Simulation summary

According to HSE06 hybrid DFT, Ga2ZnSe3S (space group Cm, No. 8) has a highest zone-centre vibration of the computed cell of 327.9 cm⁻¹ and an energy of mixing from ZnGa2Se4 and ZnGa2S4 in the I-42m structure of 4.355 meV/atom. At the PET-OMat-S (machine-learned potential) level, IrFeRbAs2 (space group I-4m2, No. 119) shows a highest zone-centre vibration of the computed cell of 269.9 cm⁻¹ and an energy of mixing from RbIr2As2 and RbFe2As2 in the I4/mmm structure of 4.254 meV/atom.